1. Ga<sub>2</sub>O<sub>3</sub> in the amorphous state, one H2 molecule, at one supercell's bottleneck, ringed by 5 Ga and 5 O atoms and centred 1.68 Å from the nearest atom of the empty host, with a closest H–O contact of 1.93 Å: rev-vdW-DF2 on r2SCAN+rVV10 geometries (remark: not checked against measurements; a learned potential made the glass; bonds of the glass change; for the intact gas, which may also react with the glass) percolation barrier for permeation through the glass, measured from the free gas 2.22 eV, energy barrier for diffusion along the easiest path through the glass (highest point minus lowest-energy site) 2.07 eV
2. PSG with a 1:8 P:Si atomic ratio (modeled as Si<sub>32</sub>P<sub>4</sub>O<sub>74</sub>), one HF molecule, diffusion bottleneck in a single cell, its center 2.12 Å from the closest atom of the guest-free glass, closest contact d(H–O) = 1.96 Å: rev-vdW-DF2 on r2SCAN+rVV10 geometries (remark: not checked against measurements; the glass is a bond-switching model; a lower path may be missing) percolation barrier for permeation through the glass, measured from the free gas 0.03 eV, energy barrier for diffusion along the easiest path through the glass (highest point minus lowest-energy site) 0.69 eV
3. amorphous hydrogenated silicon carbonitride (a-SiCN:H) containing 21 at.% hydrogen (Si<sub>46</sub>N<sub>32</sub>C<sub>26</sub>H<sub>28</sub> model), one Kr atom, at the bottleneck window of one cell, a ring made up of 6 Si, 3 C and 3 N, centered 1.18 Å from the nearest atom of the guest-free glass, shortest contact r(Kr···H) = 2.02 Å: r2SCAN+rVV10 (remark: not checked against measurements; the glass is a bond-switching model) percolation barrier for permeation through the glass, measured from the free gas 5.88 eV, energy barrier for diffusion along the easiest path through the glass (highest point minus lowest-energy site) 6.03 eV, permeation-barrier zero-point correction ΔE<sub>ZPE</sub> 0.03 eV
4. organosilicate glass (SiCOH) with one methyl group to each Si (modelled as Si22C22O33H66), one Ne atom, at one cell's bottleneck, centred 1.87 Å from the nearest atom of the undisturbed glass, closest contact Ne to H 2.29 Å: r2SCAN on r2SCAN+rVV10 geometries (remark: not checked against measurements; the glass is a bond-switching model; the gas only turns or shifts at the saddle) percolation barrier for permeation through the glass, measured from the free gas 0.10 eV, energy barrier for diffusion along the easiest path through the glass (highest point minus lowest-energy site) 0.16 eV
5. a-SiN:H ([H] = 20 at.%, cell composition Si<sub>44</sub>N<sub>62</sub>H<sub>26</sub>), one NO molecule: rev-vdW-DF2 on r2SCAN+rVV10 geometries (remark: not checked against measurements; the glass is a bond-switching model; the search can miss sites where the gas takes an electron or reacts; for the intact gas, which may also react with the glass; in some cells the gas is partly an ion, which semilocal DFT favours, or the gas reacts beyond the saddle, or some of the gas's spin passes to the glass) median percolation barrier for permeation through 5 glass cells, each measured from the free gas 1.79 eV
6. glassy SiO<sub>2</sub> of low density, one Ne atom: r2SCAN+rVV10 (remark: not checked against measurements; the glass is a bond-switching model; in some cells the barrier is only a lower bound for its path, or a lower path may be missing, or the top is approximate, as no saddle converged) median percolation barrier for permeation through 5 glass cells, each measured from the free gas -0.07 eV, activation energy for permeation with ZPE correction (peak of the most favourable route through the glass, measured from the free gas, median across 5 cells) -0.07 eV, median diffusion barrier over 5 cells (highest point on the lowest-barrier path through the glass, relative to the lowest-energy site) 0.06 eV, ZPE-corrected diffusion barrier (highest point on the lowest-barrier path through the glass, relative to the most stable site, median of 5 cells) 0.06 eV
7. SiOCN (amorphous, 11 at% H, model formula Si<sub>40</sub>O<sub>40</sub>N<sub>18</sub>C<sub>10</sub>H<sub>14</sub>), one H2O molecule, migration bottleneck in a single cell, within a ring of 10 Si, 3 C, 2 N and 5 O, nearest atom of the unperturbed glass 2.29 Å from the center, H–O the shortest contact at 1.59 Å: r2SCAN on r2SCAN+rVV10 geometries (remark: not checked against measurements; the glass is a bond-switching model; for the intact gas, which may also react with the glass) percolation barrier for permeation through the glass, measured from the free gas 0.31 eV, energy barrier for diffusion along the easiest path through the glass (highest point minus lowest-energy site) 0.88 eV
8. a-SiOₓ (x = 1.75, Si<sub>40</sub>O<sub>70</sub> model), one H2O molecule, at one supercell's bottleneck, ringed by 11 Si and 9 O atoms and centred 2.03 Å from the nearest atom of the empty host, with a closest H–O contact of 1.68 Å: PBE0-D3(BJ) on r2SCAN+rVV10 geometries (remark: not checked against measurements; the glass is a bond-switching model) percolation barrier for permeation through the glass, measured from the free gas 0.38 eV, energy barrier for diffusion along the easiest path through the glass (highest point minus lowest-energy site) 0.80 eV
9. Nb<sub>2</sub>O<sub>5</sub> in the amorphous state, one Ne atom, at one supercell's bottleneck, ringed by 5 Nb and 5 O atoms and centred 2.02 Å from the nearest atom of the empty host, with a closest Ne–O contact of 2.32 Å: PBE0-D3(BJ) on r2SCAN+rVV10 geometries (remark: not checked against measurements; a learned potential made the glass; the top is approximate, as no saddle converged) percolation barrier for permeation through the glass, measured from the free gas 1.21 eV, energy barrier for diffusion along the easiest path through the glass (highest point minus lowest-energy site) 1.16 eV
10. organosilicate glass (SiCOH) with CH3/Si = 1/3 (Si<sub>30</sub>C<sub>10</sub>O<sub>55</sub>H<sub>30</sub> model), one NH3 molecule, diffusion bottleneck in a single cell, its center 1.25 Å from the closest atom of the guest-free glass, closest contact d(H–O) = 2.10 Å: PBE0-D3(BJ) on r2SCAN+rVV10 geometries (remark: not checked against measurements; the glass is a bond-switching model; a lower path may be missing) percolation barrier for permeation through the glass, measured from the free gas 0.36 eV, energy barrier for diffusion along the easiest path through the glass (highest point minus lowest-energy site) 0.77 eV
11. TiO<sub>2</sub> in the amorphous state, one H2O molecule, diffusion bottleneck in a single cell, its center 1.59 Å from the closest atom of the guest-free glass, closest contact d(H–O) = 1.38 Å: rev-vdW-DF2 on r2SCAN+rVV10 geometries (remark: not checked against measurements; a learned potential made the glass; bonds of the glass change; for the intact gas, which may also react with the glass; the gas reacts beyond the saddle; a lower path may be missing) percolation barrier for permeation through the glass, measured from the free gas 2.24 eV, energy barrier for diffusion along the easiest path through the glass (highest point minus lowest-energy site) 3.05 eV
12. Si<sub>2</sub>N<sub>2</sub>O in the amorphous state, one triplet O2 molecule, diffusion bottleneck in a single cell, its center 1.92 Å from the closest atom of the guest-free glass, closest contact d(O–Si) = 1.99 Å: rev-vdW-DF2 on r2SCAN+rVV10 geometries (remark: not checked against measurements; a learned potential made the glass; the search can miss sites where the gas takes an electron or reacts; for the intact gas, which may also react with the glass; the gas reacts beyond the saddle; the gas is partly an ion, which semilocal DFT favours; some of the gas's spin passes to the glass) percolation barrier for permeation through the glass, measured from the free gas 2.39 eV, energy barrier for diffusion along the easiest path through the glass (highest point minus lowest-energy site) 2.71 eV
13. a-C:H (36 at.% H, C<sub>96</sub>H<sub>54</sub>), one CO molecule, diffusion bottleneck in a single cell, its center 1.75 Å from the closest atom of the guest-free glass, closest contact d(O–H) = 1.78 Å: PBE0-D3(BJ) on r2SCAN+rVV10 geometries (remark: not checked against measurements; the glass is a bond-switching model; for the intact gas, which may also react with the glass) percolation barrier for permeation through the glass, measured from the free gas 1.91 eV, energy barrier for diffusion along the easiest path through the glass (highest point minus lowest-energy site) 2.21 eV
14. BPSG (Si<sub>28</sub>B<sub>6</sub>P<sub>4</sub>O<sub>75</sub> model, Si:B:P = 14:3:2), one N2 molecule, at one cell's bottleneck, in a ring of 5 Si, 1 B, 1 P and 7 O atoms, centred 2.26 Å from the nearest atom of the undisturbed glass, closest contact N to B 2.54 Å: r2SCAN+rVV10 (remark: not checked against measurements; the glass is a bond-switching model) percolation barrier for permeation through the glass, measured from the free gas 0.68 eV, energy barrier for diffusion along the easiest path through the glass (highest point minus lowest-energy site) 0.93 eV, permeation-barrier zero-point correction ΔE<sub>ZPE</sub> 0.05 eV
15. amorphous HfSiO4, one triplet O2 molecule: r2SCAN on r2SCAN+rVV10 geometries (remark: not checked against measurements; a learned potential made the glass; the search can miss sites where the gas takes an electron or reacts; in some cells the energy may include a settling of the glass) median percolation barrier for permeation through 5 glass cells, each measured from the free gas 1.58 eV, median diffusion barrier over 5 cells (highest point on the lowest-barrier path through the glass, relative to the lowest-energy site) 1.50 eV
16. amorphous GeS2, one Ar atom, at one cell's bottleneck, in a ring of 9 Ge and 9 S atoms, centred 2.43 Å from the nearest atom of the undisturbed glass, closest contact Ar to S 3.12 Å: r2SCAN+rVV10 (remark: not checked against measurements; a learned potential made the glass; the top is approximate, as no saddle converged) percolation barrier for permeation through the glass, measured from the free gas 0.33 eV, energy barrier for diffusion along the easiest path through the glass (highest point minus lowest-energy site) 0.58 eV, permeation-barrier zero-point correction ΔE<sub>ZPE</sub> 0.01 eV
17. ZrO<sub>2</sub> in the amorphous state, one Kr atom, at one supercell's bottleneck, ringed by 5 Zr and 5 O atoms and centred 1.78 Å from the nearest atom of the empty host, with a closest Kr–O contact of 2.50 Å: PBE0-D3(BJ) on r2SCAN+rVV10 geometries (remark: not checked against measurements; a learned potential made the glass; bonds of the glass change; a lower path may be missing) percolation barrier for permeation through the glass, measured from the free gas 6.33 eV, energy barrier for diffusion along the easiest path through the glass (highest point minus lowest-energy site) 4.57 eV
18. amorphous SiO2 with one OH group to six Si (modelled as Si36O75H6), one N2 molecule, at one cell's bottleneck, in a ring of 7 Si and 7 O atoms, centred 2.06 Å from the nearest atom of the undisturbed glass, closest contact N to H 2.26 Å: r2SCAN on r2SCAN+rVV10 geometries (remark: not checked against measurements; the glass is a bond-switching model) percolation barrier for permeation through the glass, measured from the free gas 1.71 eV, energy barrier for diffusion along the easiest path through the glass (highest point minus lowest-energy site) 1.79 eV
19. hydrogenated amorphous silicon carbonitride (SiCN:H) with 39% H (modelled as Si36N22C28H54), one CO2 molecule, at one cell's bottleneck, in a ring of 12 Si, 5 C and 7 N atoms, centred 1.79 Å from the nearest atom of the undisturbed glass, closest contact O to H 1.99 Å: PBE0-D3(BJ) on r2SCAN+rVV10 geometries (remark: not checked against measurements; the glass is a bond-switching model; for the intact gas, which may also react with the glass) percolation barrier for permeation through the glass, measured from the free gas 1.13 eV, energy barrier for diffusion along the easiest path through the glass (highest point minus lowest-energy site) 1.67 eV
20. 7 at.% F-doped silica glass (SiOF) modeled as Si<sub>36</sub>F<sub>8</sub>O<sub>68</sub>, one Xe atom, at the bottleneck of one cell, in a ring of 10 Si and 10 O atoms, centered 1.17 Å from the nearest atom of the unperturbed glass, shortest contact Xe–F 2.80 Å: r2SCAN on r2SCAN+rVV10 geometries (remark: not checked against measurements; the glass is a bond-switching model) percolation barrier for permeation through the glass, measured from the free gas 2.22 eV, energy barrier for diffusion along the easiest path through the glass (highest point minus lowest-energy site) 2.15 eV
21. amorphous silicon oxycarbide with 9% C and no H (modelled as Si42C10O64), one triplet O2 molecule, at one cell's bottleneck, in a ring of 10 Si, 1 C and 9 O atoms, centred 2.35 Å from the nearest atom of the undisturbed glass, closest contact O to O 2.49 Å: r2SCAN on r2SCAN+rVV10 geometries (remark: not checked against measurements; the glass is a bond-switching model; the search can miss sites where the gas takes an electron or reacts) percolation barrier for permeation through the glass, measured from the free gas 0.54 eV, energy barrier for diffusion along the easiest path through the glass (highest point minus lowest-energy site) 0.64 eV
22. Al<sub>2</sub>SiO<sub>5</sub> in the amorphous state, one triplet O2 molecule, at one cell's bottleneck, in a ring of 2 Al, 3 Si and 5 O atoms, centred 1.64 Å from the nearest atom of the undisturbed glass, closest contact O to Al 2.01 Å: r2SCAN+rVV10 (remark: not checked against measurements; a learned potential made the glass; the search can miss sites where the gas takes an electron or reacts) percolation barrier for permeation through the glass, measured from the free gas 2.52 eV, energy barrier for diffusion along the easiest path through the glass (highest point minus lowest-energy site) 2.07 eV, permeation-barrier zero-point correction ΔE<sub>ZPE</sub> 0.06 eV
23. organosilicate glass (SiCOH) with CH2 as a quarter of its bridges (modelled as Si32C16O48H32), one N2 molecule, at one cell's bottleneck, in a ring of 9 Si, 3 C and 6 O atoms, centred 0.67 Å from the nearest atom of the undisturbed glass, closest contact N to H 2.25 Å: rev-vdW-DF2 on r2SCAN+rVV10 geometries (remark: not checked against measurements; the glass is a bond-switching model) percolation barrier for permeation through the glass, measured from the free gas 1.10 eV, energy barrier for diffusion along the easiest path through the glass (highest point minus lowest-energy site) 1.35 eV
24. organosilicate glass (SiCOH) in porous form (methyl:Si = 2:3, cell formula Si<sub>27</sub>C<sub>18</sub>O<sub>45</sub>H<sub>54</sub>), one CO molecule, diffusion bottleneck in a single cell, its center 3.03 Å from the closest atom of the guest-free glass, closest contact d(O–H) = 2.97 Å: r2SCAN on r2SCAN+rVV10 geometries (remark: not checked against measurements; the glass is a bond-switching model; the gas only turns or shifts at the saddle; the top is approximate, as no saddle converged) percolation barrier for permeation through the glass, measured from the free gas -0.03 eV, energy barrier for diffusion along the easiest path through the glass (highest point minus lowest-energy site) 0.03 eV
25. InGaZnO<sub>4</sub> in the amorphous state, one He atom, migration bottleneck in a single cell, within a ring of 3 Ga, 2 In, 1 Zn and 6 O, nearest atom of the unperturbed glass 1.22 Å from the center, He–O the shortest contact at 2.02 Å: r2SCAN on r2SCAN+rVV10 geometries (remark: not checked against measurements; a learned potential made the glass; bonds of the glass change) percolation barrier for permeation through the glass, measured from the free gas 1.54 eV, energy barrier for diffusion along the easiest path through the glass (highest point minus lowest-energy site) 1.41 eV
26. Si<sub>3</sub>N<sub>4</sub> in the amorphous state, one H2 molecule, at one supercell's bottleneck, ringed by 5 Si and 5 N atoms and centred 1.87 Å from the nearest atom of the empty host, with a closest H–N contact of 1.94 Å: PBE0-D3(BJ) on r2SCAN+rVV10 geometries (remark: not checked against measurements; a learned potential made the glass; for the intact gas, which may also react with the glass) percolation barrier for permeation through the glass, measured from the free gas 1.74 eV, energy barrier for diffusion along the easiest path through the glass (highest point minus lowest-energy site) 1.84 eV
27. borosilicate glass (BSG) with 4 B atoms per 15 Si atoms (Si<sub>30</sub>B<sub>8</sub>O<sub>72</sub> cell), one H2 molecule: r2SCAN+rVV10 (remark: not checked against measurements; the glass is a bond-switching model; in some cells one of the path's saddles is unconfirmed, so the barrier may be too low) median percolation barrier for permeation through 5 glass cells, each measured from the free gas 0.33 eV, activation energy for permeation with ZPE correction (peak of the most favourable route through the glass, measured from the free gas, median across 5 cells) 0.44 eV, median diffusion barrier over 5 cells (highest point on the lowest-barrier path through the glass, relative to the lowest-energy site) 0.46 eV, ZPE-corrected diffusion barrier (highest point on the lowest-barrier path through the glass, relative to the most stable site, median of 5 cells) 0.52 eV
28. amorphous SiC:H dielectric whose H atomic fraction is 42% (represented by Si<sub>40</sub>C<sub>44</sub>H<sub>60</sub>), one Ar atom, diffusion bottleneck in a single cell, its center 1.6 Å from the closest atom of the guest-free glass, closest contact d(Ar–H) = 2.02 Å: r2SCAN+rVV10 (remark: not checked against measurements; the glass is a bond-switching model) percolation barrier for permeation through the glass, measured from the free gas 1.36 eV, energy barrier for diffusion along the easiest path through the glass (highest point minus lowest-energy site) 1.30 eV, permeation-barrier zero-point correction ΔE<sub>ZPE</sub> 0.03 eV
29. a-BN (sp²), one He atom, at one supercell's bottleneck, ringed by 6 B and 6 N atoms and centred 1.81 Å from the nearest atom of the empty host, with a closest He–N contact of 2.02 Å: PBE0-D3(BJ) on r2SCAN+rVV10 geometries (remark: not checked against measurements; the glass is a bond-switching model) percolation barrier for permeation through the glass, measured from the free gas 1.58 eV, energy barrier for diffusion along the easiest path through the glass (highest point minus lowest-energy site) 1.63 eV
30. amorphous Si:H at 10 at.% H concentration (cell composition H<sub>12</sub>Si<sub>108</sub>), one H2O molecule, migration bottleneck of one amorphous cell, 10 Si in the ring, nearest atom of the unperturbed glass 1.96 Å from the centre, shortest contact O···Si = 1.94 Å: r2SCAN+rVV10 (remark: not checked against measurements; a learned potential made the glass; bonds of the glass change; for the intact gas, which may also react with the glass; the gas is partly an ion, which semilocal DFT favours; a lower path may be missing) percolation barrier for permeation through the glass, measured from the free gas 2.64 eV, energy barrier for diffusion along the easiest path through the glass (highest point minus lowest-energy site) 3.13 eV, permeation-barrier zero-point correction ΔE<sub>ZPE</sub> 0.00 eV
31. HfO<sub>2</sub> in the amorphous state, one Kr atom, at one supercell's bottleneck, ringed by 6 Hf and 6 O atoms and centred 0.78 Å from the nearest atom of the empty host, with a closest Kr–O contact of 2.44 Å: r2SCAN on r2SCAN+rVV10 geometries (remark: not checked against measurements; a learned potential made the glass; bonds of the glass change; a lower path may be missing) percolation barrier for permeation through the glass, measured from the free gas 6.72 eV, energy barrier for diffusion along the easiest path through the glass (highest point minus lowest-energy site) 4.06 eV